{"compound": "MgW", "space_group": "Cmmm", "method": "GGA-PBEsol", "lattice parameter a [Å]": 3.344, "cell parameter along the b axis [Å]": 4.233, "unit cell dimension c [Å]": 4.700, "ρ_calc [g/cc]": 10.39, "mean NN distance [Å]": 2.697, "min. Mg–1NN distance [Å]": 2.697}
{"compound": "hexagonal titanium rhenium telluride TiReTe4", "space_group": "No. 187", "system": "under 4 GPa pressure", "method": "rev-vdW-DF2", "lattice parameter a [Å]": 3.599, "unit cell dimension c [Å]": 12.94, "ρ_calc [g/cc]": 8.518, "mean NN distance [Å]": 2.716}
{"compound": "NiO", "space_group": "R-3m", "system": "+2% biaxial strain in the (0001) plane", "method": "GGA-PBEsol", "lattice parameter a [Å]": 2.984, "unit cell dimension c [Å]": 6.909, "ρ_calc [g/cc]": 6.984, "mean NN distance [Å]": 2.072, "min. Ni–1NN distance [Å]": 2.072, "maximum distance from Ni to its first-shell neighbors [Å]": 2.072, "experiment": "unstrained NiO (NaCl type, rhombohedrally distorted, R-3m): a = 4.18 Å; unstrained NiO (trigonal, R-3m): density = 6.853 g/cm³ (300 K, X-ray density)"}
{"compound": "rhombohedral Sn5GeSi4", "space_group": "No. 160", "method": "GGA-PBEsol", "lattice parameter a [Å]": 4.216, "unit cell dimension c [Å]": 52.77, "ρ_calc [g/cc]": 4.775, "mean NN distance [Å]": 2.550, "min. Ge–1NN distance [Å]": 2.416, "maximum distance from Ge to its first-shell neighbors [Å]": 2.521}